Computed values

[DFT-r2SCAN] CaHg4S3Te2 (R3m): average volume per atom = 30.8 A^3/atom
[GW (G0W0 from r2SCAN)] Ca2In2O5 (I-42m): calculated band-gap energy = 2.77 eV
[vdW-DF-cx] Br1 H1 I1 La1 (#160), at 2 GPa: average volume per atom = 25.1 A^3/atom
[DFT-PBEsol] As4 Nb1 Ta1 (#1): calculated band-gap energy = 0.00 eV
[DFT-PBEsol] TaRuAl (I4mm): lowest q = 0 optical phonon frequency ν_opt (minus sign if imaginary) = 171.8 1/cm, phonon-limited basal-plane resistivity at 300 K = 38.73 uOhm cm, phonon-limited resistivity along the c axis at 300 K = 26.24 uOhm cm, e-ph coupling constant = 0.223, electronic mean free path ℓ at 300 K = 7.490 nm
[DFT-r2SCAN] Bi1 Na2 Te4 Y1 (#10), (100) biaxial strain, ε = -1%: a = 7.789 angstrom, length of lattice vector b = 4.410 angstrom, unit cell dimension c = 7.870 angstrom, density ρ = 5.531 g cm⁻³, average nearest-neighbor distance ⟨dNN⟩ = 3.139 angstrom, shortest Na–neighbor distance in the first coordination shell = 3.219 angstrom
[DFT-PBEsol] Al1 Ga1 N2 (#129), strained +4.5% in shear between [110] and [001]: E(ε) − E(0) = 14.15 meV/atom, shear stress = 11.37 GPa
[DFT-HSE06] O6 Pb2 Sb1 Y1 (#12), strained +4.5% in shear between [001] and [010]: average nearest-neighbor distance ⟨dNN⟩ = 2.119 angstrom, shortest O–neighbor distance in the first coordination shell = 1.966 angstrom, distance from oxygen to the furthest atom in its first coordination sphere = 2.295 angstrom
[WC] Al1 Li2 Se4 Tl1 (#82), (001) biaxial strain, ε = -3%: calculated lowest direct bandgap = 1.371 eV
[PET-OMat-S (machine-learned potential)] Ag1 Br5 Sr2 (#15) (remark: without LO-TO splitting): ω_max(Γ) = 136 1/cm
[r2SCAN+D4] Ga1 In1 S1 Se2 (#9) (remark: doubtful: it includes the strain energy of another functional's geometry): mixing enthalpy with respect to I41md In₂SSe₂ and I41md Ga₂SSe₂ = -2.347 meV/atom
[DFT-HSE06] Tl2PBi (I-42d): average volume per atom = 33.4 A^3/atom
[PET-OMAD-S (machine-learned potential)] rutile tin dioxide: θD from elastic constants = 386.5 K [measured: Debye temperature = 563 K (rutile)]
[DFT-PBEsol] Ba2Ag2Bi2Se5S (Pm): average electron effective mass = 0.29 m_e
[B1WC] Zn6TiO8 (Fm-3m): calculated band-gap energy = 2.95 eV
[PET-OMAD-S (machine-learned potential)] Ga1 Ge1 Pt1 (#216) (remark: without LO-TO splitting): ω_max(Γ) = 166 1/cm
[DFT-HSE06] Al2 Ga1 In1 N4 (#160), (0001) biaxial strain, ε = -3.6%: calculated lowest direct bandgap = 1.955 eV
[PET-MAD-S 1.6 (machine-learned potential)] Pb4 Se5 Sn1 (#12): average volume per atom = 29.2 A^3/atom
[DFT-PBEsol] YScZn4 (C2/m), on the lattice of YScAg4: density of states within about 0.2 eV of the Fermi energy = 0.701 states/eV per atom
[DFT-HSE06] Ag3 Zr2 (#129), (100) biaxial strain, ε = -1%: density of states within about 0.2 eV of the Fermi energy = 0.488 states/eV per atom, E(ε) − E(0) = 0.939 meV/atom, average in-plane stress (σxx + σyy)/2 (tensile > 0) = -0.809 GPa
[SCAN+rVV10] N2 Zr3 (#166), at 3 GPa: average volume per atom = 14.3 A^3/atom
[DFT-HSE06] Ir3 Ni1 (#221) (remark: doubtful): average volume per atom = 13.5 A^3/atom
[DFT (LDA)] cubic perovskite barium metasilicate (#221): average electron effective mass = 0.27 m_e
[DFT-PBEsol] BaSbAuTe3 (P21/m): G_VRH = 18.21 GPa, E_VRH = 46.19 GPa, Poisson's ratio νH in the Hill approximation = 0.268, polycrystalline longitudinal sound velocity = 2.818 km s⁻¹, polycrystalline transverse sound velocity = 1.587 km s⁻¹
[r2SCAN+D3(BJ)] Br1 I1 O2 Y2 (#99), strained +6.75% in shear between [110] and [001]: lowest q = 0 optical phonon frequency ν_opt (minus sign if imaginary) = 62.10 1/cm
[optPBE-vdW] Ba1 Cu1 Ge3 (#107): formation enthalpy = -0.37 eV atom⁻¹
[GLLB-SC] Ba1 Sr1 Te2 (#160): average electron effective mass = 0.50 m_e
[DFT-HSE06] Zr2NbIr2 (Immm): average volume per atom = 19.0 A^3/atom
[r2SCAN+SOC] As1 Ca2 Cu2 Sb1 (#187): calculated band-gap energy = 0.00 eV
[mBJ] As1 Co4 P3 S3 Se1 (#146): calculated band-gap energy = 1.33 eV
[DFT-PBEsol] gallium niobate (#216): formation enthalpy = -2.34 eV atom⁻¹
[DFT-HSE06] Ge7 Si3 (#160), (11-20) biaxial strain, ε = +2.4%: calculated band-gap energy = 0.66 eV